the product complex of the gas-phase ligand exchange HfI4 + GeH4 → HfHI3 + GeH3I, singlet by ωB97X-D3(BJ) => r_Hf–I (bond cleaved in the reaction) 2.98 angstrom, Mayer bond order of the Hf–I bond broken in the reaction 0.44, r_Ge–H (bond cleaved in the reaction) 2.93 angstrom, Mayer bond order of the Ge–H bond broken in the reaction 0.02, r_Hf–H (bond formed during the reaction) 1.84 angstrom, Mayer bond order for the hafnium–hydrogen bond established in the course of the reaction 0.94
reaction of HfF3I with HI to form HfF2I2 and HF in the gas phase by ωB97X-D3(BJ) => length of the newly formed Hf–I bond in the first product 2.66 angstrom, MBO(Hf–I) for the new bond in the first product 1.16, Hf Hirshfeld charge (first product) 0.72 e, length of the newly formed H–F bond in the second product 0.93 angstrom, Mayer bond order between the newly bonded H and F atoms in the second product 0.97